| formula | system | method | remark | C_Q(¹⁷O) [MHz] | electric-field-gradient (EFG) asymmetry η |
|---|---|---|---|---|---|
| InGaZnO₄ (amorphous, quench rate = 270 K/ps) | O atom (bonded to 1 In and 2 Ga; to 1 In, 2 Ga and 1 Zn without the defect; 3.32 Å from the defect) at an O vacancy (charge 0; the missing O was bonded to 1 In, 1 Ga and 2 Zn; nearest metals Zn at 1.8 Å, Ga at 1.9 Å, In at 2.0 Å, Zn at 2.5 Å and Zn at 3.7 Å) | r2SCAN | such values missed their lab check; a learned potential made the glass | 3.17 | 0.43 |